Computed values

When Ga₂BiAs in No. 122 is calculated with r2SCAN+rVV10, the rigidity modulus is 35 GPa and the E is 87 GPa.